Crystal & Symmetry & System & Theory & Remark & Nuclear quadrupole coupling constant of ¹⁷O [MHz] & N↑ − N↓ in the atom's Voronoi cell [electrons] \\
\hline
alpha-quartz SiO2 & P3221 & Nb on Si's site, charge -1, spin 1, about C2 symmetry, nucleus: O with 2 Si at 1.60 to 1.63 Å, 3.52 Å from the atom with the most spin, mean of 2 alike & r²SCAN on HSE06 geometries & - & -5.08 & 0.013 \\
monoclinic hafnium oxide & - & As replacing Hf (AsHf), charge 0, spin 1/2, about C1 symmetry, nucleus: O with 3 Hf at 2.13 to 2.23 Å and 1 As at 2.28 Å, 2.28 Å from the atom with the most spin & r²SCAN on HSE06 geometries & this charge is never the stable one & -2.47 & 0.128 \\